Simulation summary

Task: estimate the r2SCAN result for cubic Ru3Ge7 (Im-3m, cubic).
Answer: crystallographic density Dx 8.25 g/cc, energy above the convex hull of competing phases 88 meV per atom, energy of cohesion 4.76 eV atom⁻¹ and electronic density of states at the Fermi level N(EF) 0.42 per eV per atom

Task: estimate the r²SCAN+rVV10 result for monoclinic IrCdIn (C2/c, monoclinic).
Answer: formation energy per atom 0.0 eV atom⁻¹